First-principles data

When C$_{16}$H$_{10}$CdN$_4$O$_2$ (P-1) is calculated with r2SCAN+D3(BJ), the formation energy from the elements is -0.14 eV/atom.

When Cu$_2$ZnCdGa$_2$S$_6$ (P1) is calculated with DFT-HSE06, the computed E$_g$ (direct) is 1.643 eV and the hole conductivity effective mass (directional harmonic mean) is 0.513 m_e.

We ran DFT-HSE06 on Mo2AlN (P63/mmc) and found that its computed energy band gap is 0.00 eV.

When Li$_7$Pt$_2$ (P-31m) is calculated with DFT-HSE06, the electronic density of states near the Fermi level (within about 0.2 eV) is 0.329 states/eV per atom, the second-order elastic constant C$_{11}$ is 50.09 GPa, the second-order elastic constant C$_{12}$ is 40.22 GPa, the second-order elastic constant C$_{13}$ is 16.34 GPa, the second-order elastic constant C$_{33}$ is 67.71 GPa and the second-order elastic constant C$_{44}$ is 4.77 GPa.

When Hf$_5$Pt$_4$Au (P4/mmm) is calculated with DFT-PBEsol, the formation energy from the elements is -0.85 eV/atom.

We ran MACE-MPA-0 (machine-learned potential) on La$_2$Fe$_4$RhB$_4$ (Fmmm) and found that its formation energy from the elements is -0.37 eV/atom.

When Ti$_3$Mn$_2$Pd (P4/mmm) is calculated with PBEsol+SOC, the computed energy band gap is 0.00 eV.

We ran DFT-HSE06 on NbPd (P4/nmm) and found that its electronic density of states near the Fermi level (within about 0.2 eV) is 0.583 states/eV per atom, its ⟨v$_F$⟩ is 4.449 10⁵ m/s, its Hill-averaged shear modulus G$_H$ is 38.48 GPa, its VRH-averaged elastic modulus E is 108.6 GPa, its second-order elastic constant C$_{11}$ is 236.5 GPa and its second-order elastic constant C$_{12}$ is 234.0 GPa.

We ran BLYP on LaCoIr (Imma) (at a pressure of 20 GPa) and found that its lowest q = 0 optical phonon frequency ν$_{opt}$ (minus sign if imaginary) is 65.10 cm⁻¹.

When Fe$_3$Pt$_{12}$Cu (P4/mmm) is calculated with DFT-PBEsol (remark: not the ground state), the formation energy from the elements is -0.17 eV/atom.

When Nb$_2$GeAs$_3$ (P-4m2) is calculated with r2SCAN+rVV10, the formation energy from the elements is -0.49 eV/atom.

We ran DFT-PBEsol on Mg$_4$Zn$_3$O$_7$ (R3m) ((11-20) plane strained biaxially by -4.5%) and found that its electron effective mass m* is 0.35 m_e.

We ran SevenNet-0 (machine-learned potential) on LiLa$_2$NbO$_6$ (P2$_1$/c) ((001) plane strained biaxially by +1.2%) and found that its average volume per atom is 13.5 Å3/atom.

We ran DFT-PBEsol on ilmenite-type LiNbO3 (R-3) (+2.25% uniaxial strain along [1-100]) and found that its computed E$_g$ (direct) is 3.880 eV. In the lab, unstrained LiNbO3 (R3c) shows a smallest direct gap of 4.3 eV (single crystal, 298 K, direct transition).

We ran evGW0@PBEsol on Ge$_2$SnSiO$_8$ (Pmmm) (-2% [001] uniaxial strain) and found that its computed E$_g$ (direct) is 4.289 eV.

When stannite ZnCu₂GeS₄ (+1.5% shear strain between [001] and [100]) is calculated with DFT-HSE06, the strong optical absorption onset E$_{onset}$ at 10 μm⁻¹ is 2.537 eV, the optical reflectance for 589 nm light is 24.69 %, the n(589 nm) is 2.963, the absorption index k at 589 nm is 0.178, the n(193 nm) is 2.616 and the absorption index k at 193 nm is 1.439. When unstrained ZnCu2GeS4 (phase not stated) is measured, the refractive index is 2.65 (at 886 nm, at photon energy 1.4 eV).